[DFT (r2SCAN)] Au2FeY5 (Pbam): mean atoms-in-molecules (AIM) basin volume for Y = 18.9 Å^3, mean atoms-in-molecules (AIM) basin volume for Fe = 32.5 Å^3, mean atoms-in-molecules (AIM) basin volume for Au = 38.2 Å^3
[DFT (r2SCAN)] Rh2CaO4 (Fd-3m): mean atoms-in-molecules (AIM) basin volume for Ca = 13.6 Å^3, mean atoms-in-molecules (AIM) basin volume for Rh = 12.6 Å^3, mean atoms-in-molecules (AIM) basin volume for O = 12.1 Å^3
[DFT (r2SCAN)] CrMoW4 (P4/mmm): mean atoms-in-molecules (AIM) basin volume for W = 16.3 Å^3, mean atoms-in-molecules (AIM) basin volume for Mo = 14.7 Å^3, mean atoms-in-molecules (AIM) basin volume for Cr = 11.1 Å^3
[DFT (r2SCAN)] Pt2Rh3Cr (Cmmm): mean atoms-in-molecules (AIM) basin volume for Cr = 9.6 Å^3, mean atoms-in-molecules (AIM) basin volume for Rh = 14.4 Å^3, mean atoms-in-molecules (AIM) basin volume for Pt = 16.0 Å^3